Computed values

According to PBEsol on r²SCAN geometries, one impact of a neutral 35 eV Ar atom on initially bare Si(100), with buckled dimers (p(2×2)), after adding 10.2 Cl per nm² (incident along the normal, aimed at a point 0.1 Å from the highest Si atom, on a line that passes 1.85 Å from Cl 1.0 Å above the top and 0.10 Å from Si at the top, slab at 0 K, at the moment of the greatest force on the projectile) (remark: not checked against measurements; one trajectory, not a mean) has a potential energy (relative to the slab at rest and the projectile far away) of 19.58 eV. According to PBEsol on r²SCAN geometries, one impact of a neutral 35 eV Ar atom on a-SiO<sub>2</sub> with F (reconstructed) (vertical incidence, aimed 0.1 Å from the highest Si, line passing 0.89 Å from an F at z = +0.8 Å and 0.10 Å from an Si at z = −0.4 Å (z up from the top), slab 0 K, at the projectile's peak force) (remark: not checked against measurements; one trajectory, not a mean; a learned potential made the glass) has a potential energy (relative to the slab at rest and the projectile far away) of 8.56 eV. According to r²SCAN+rVV10 on r²SCAN geometries, one impact of a neutral 5 eV H atom on rearranged form of amorphous Si3N4 with F and NH (incident along the normal, on a line that passes 1.77 Å from H 0.7 Å above the top and 1.30 Å from N at the top, slab at 0 K, at the moment of the greatest force on the projectile) (remark: not checked against measurements; one trajectory, not a mean; a learned potential made the glass) has a potential energy (relative to the slab at rest and the projectile far away) of 3.28 eV. At the PBEsol on r²SCAN geometries level, one impact of a neutral 15 eV Ar atom on a-Al<sub>2</sub>O<sub>3</sub> with F (reconstructed) (along the normal, straight-in line passing 1.32 Å from F (z = +0.7 Å) and 1.45 Å from Al (z = −0.5 Å), z from the top, slab at 0 K, when the projectile feels its largest force) (remark: not checked against measurements; one trajectory, not a mean; a learned potential made the glass) shows a potential energy (relative to the slab at rest and the projectile far away) of 5.10 eV. According to r²SCAN, one impact of a neutral 15 eV Ar atom on free sheet of graphene (incident along the normal, aimed at a point 0.1 Å from the highest C atom, on a line that passes 0.10 Å from C at the top and 1.36 Å from C at the top, slab at 0 K, at the moment of the greatest force on the projectile) (remark: not checked against measurements; one trajectory, not a mean) has a potential energy (relative to the slab at rest and the projectile far away) of 8.46 eV. According to r²SCAN, one impact of a neutral 75 eV Ar atom on fluorinated monoclinic HfO<sub>2</sub>(-111) with 18.3 × 10¹⁴ F atoms/cm² (perpendicular impact 0.1 Å from the topmost atom (F), trajectory 0.08 Å from F at +1.8 Å relative to the top and 0.69 Å from Hf at the top, substrate T = 0 K, at the time of greatest force on the projectile) (remark: not checked against measurements; one trajectory, not a mean) has a potential energy (relative to the slab at rest and the projectile far away) of 32.49 eV.